First-principles data

| formula | space group | case | functional | remark | result | expt. |
|---|---|---|---|---|---|---|
| cubic V2MoCr | Fm-3m, cubic | under uniaxial strain of +1.5% in the [110] direction, other dimensions fixed | hybrid DFT (HSE06) | - | mean density of states in a window of roughly ±0.2 eV centred on EF 0.669 states/eV per atom; Fermi velocity averaged over the Fermi surface 6.150 10⁵ m/s | - |
| rhombohedral Ti2Ni2GeSi | R3m, rhombohedral | - | DFT-LDA | - | volume per atom 14 Å³/atom | - |
| orthorhombic Pb2HfTiO6 | Imm2, orthorhombic | at a pressure of 4 GPa | DFT (r2SCAN) | without LO-TO splitting | highest phonon wavenumber at q = 0 (without LO–TO splitting) 826 cm-1 | - |
| delta-AuSn | P63/mmc, hexagonal | uniaxial [1-100] strain of +2% | DFT (r2SCAN) | - | theoretical band gap Eg 0.0 eV | unstrained AuSn (B8_1, P63/mmc): band gap = 0 eV (a metal, no gap) |
| zinc-blende gallium nitride | F-43m, cubic | - | PBEsol on HSE06 bands with spin–orbit coupling | - | 300 K electron mobility averaged over x, y and z 2087 cm²/(V s); one-third of the trace of the hole mobility tensor at 300 K 92.85 cm²/(V s) | electron mobility = 760 cm²/(V s) (β, 300 K), hole mobility = 350 cm²/(V s) (zincblende, 300 K, p-type, acceptor concentration 1e13 cm-3) |
| LaPt2Al | R-3m | - | DFT (r2SCAN) | - | electrical resistivity at 300 K 19 μΩ-cm | - |
| FeRuGa6 | Pmn21 | - | hybrid DFT (HSE06) | - | average bond length from Ru to its 9 closest atoms 2.528 Å | - |
| trigonal Zr2N | P-3m1, trigonal | - | BEEF-vdW | - | formation energy from the elements -1.2 eV per atom | - |
| NbTa2Mo6 | P-31m | - | LAK | - | volume per atom 17 Å³/atom | - |
| monoclinic Y3AgO6 | P2/m, monoclinic | - | DFT (PBEsol) | - | frequency of the lowest Γ-point optical mode (negative values denote imaginary frequencies) -143.6 cm-1 | - |
| rhombohedral AgAl4 | R-3m, rhombohedral | under uniaxial strain of +2% in the [11-20] direction, other dimensions fixed | hybrid DFT (HSE06) | - | theoretical band gap Eg 0.0 eV | - |
| rhombohedral In4LiI5 | R-3m, rhombohedral | with the lattice vectors of Ag4LiI5 | PET-OMat-S (machine-learned potential) | without LO-TO splitting | highest phonon wavenumber at q = 0 (without LO–TO splitting) 267 cm-1 | - |
| trigonal TlSiO3 | P-31m, trigonal | - | SevenNet-0 (machine-learned potential) | - | bulk modulus K 70 GPa | - |
| tetragonal Pt3Ag | I4/mmm, tetragonal | - | DFT (r2SCAN) | - | (ρλ)_c 9.145 10⁻¹⁶ Ω m² | - |
| monoclinic PbCdSn2Se4 | P2/m, monoclinic | uniaxial [100] strain of -0.75% | hybrid DFT (HSE06) | - | E_strained − E_unstrained 0.291 meV atom⁻¹; longitudinal stress in uniaxial tension (+) or compression (−) -0.406 GPa | - |
| orthorhombic AgAl3 | Cmcm, orthorhombic | - | DFT (PBEsol) | - | electron-phonon interaction constant lambda 0.512; electronic mean free path at T = 300 K 11.25 nm | - |